HfNbRu2 [P4/mmm, No. 123]; r2SCAN; interband ε2 (3 eV) 23; interband ε2 (5 eV) 15